Simulation summary

| formula | space group | case | functional | remark | result |
|---|---|---|---|---|---|
| Cd2SeS | P-4m2 | - | WC | - | frequency of the highest optical mode at Γ in the computed cell 287.0 cm-1 |
| calcite-type GaBO3 | R-3c | Ge substituting for Ga, 1 in 8 | rVV10 | doubtful: it includes the strain energy of another functional's geometry | ΔE_sub 2.40 eV |
| monoclinic Al1 Ga1 In1 Sb3 (010) | Cm, No. 8 | 19.9 Å thin film | DFT-r2SCAN | - | ionization potential 4.79 eV |
| monoclinic Al3 As4 Ga3 P2 | Cm, No. 8 | - | PET-MAD-S 1.6 (machine-learned potential) | - | formation energy -0.55 eV per atom |